crystal & space group & case & functional & remark & E$_{vac}$ − E$_{CBM}$ [eV] \\
\hline
Al3P2As & P3m1 & (11-20) surface, 7.9 Å film & RPBE+D3 & - & 4.19 \\
Bi$_3$SbSe$_2$Te$_4$ & No. 8 & two-dimensional crystal, 2 monolayers & PBEsol+D3(BJ) & doubtful & 5.54 \\
In2Ga2P3As & R3m & (11-20) surface, 8.2 Å film & PBE+D3 & - & 3.92 \\
Si2GeSn & R3m & (11-20) surface, 8.2 Å film, hydrogen-capped & GGA-PBE & - & 3.48 \\
ordered AlP$_{0.8}$As$_{0.2}$(100) & No. 82 & film 8.8 angstroms in thickness & DFT-LDA & - & 4.67 \\
Al2NP & R3m & (11-20) surface, 5.2 Å film & RPBE & - & 4.24 \\
diamond cubic Si & Fd-3m & (001) surface, 5.4 Å film, hydrogen-capped & r²SCAN & - & 3.31 \\
Ga$_4$P$_2$AsSb(11$\bar{2}$0) & No. 160 & film 4.0 angstroms in thickness & GGA-PBEsol & - & 3.74 \\